{"compound": "wurtzite AlN", "space_group": "P6₃mc, no. 186", "system": "Hf–Ti defect pair (Hf_Al–Ti_Al), charge 0, spin 1, about C1 symmetry, nucleus: N with 2 Al at 1.82 to 1.85 Å, 1 Hf at 2.02 Å and 1 Ti at 2.02 Å, 2.02 Å from the atom with the most spin", "method": "HSE", "¹⁴N isotropic hyperfine coupling constant [MHz]": -2.19, "¹⁴N dipolar HFCC A_dip (A∥ = A_iso + 2A_dip) [MHz]": -0.95, "site spin magnetisation (Voronoi-cell integration) [electrons]": 0.071, "spin-up minus spin-down s occupation in the atom's PAW sphere [electrons]": -0.001, "Np↑ − Np↓ in the atom's PAW sphere [electrons]": 0.008}